With DFT-LDA, we obtain for a (001) slab of Au8Sn intermetallic (I4/mmm) (6.1 Å slab) (remark: doubtful: it includes the strain energy of another functional's geometry) an E_surf of 1.60 J m⁻². Calculations on the (100) surface of In2GaAs2Sb (I-4m2) (4.3 Å film) with r2SCAN meta-GGA yield an E_surf of 0.43 J m⁻². With SG4, we obtain for the (11-20) surface of Rb2K2CdP2 (R-3m) (11.6 Å film) (remark: doubtful: it includes the strain energy of another functional's geometry) an E_surf of 0.23 J m⁻². Calculations on a (100)-oriented Na2CdSiSe4 surface (I-4) (16.7 Å slab) with PET-MAD-S 1.6 (machine-learned potential) yield an E_surf of 0.27 J m⁻².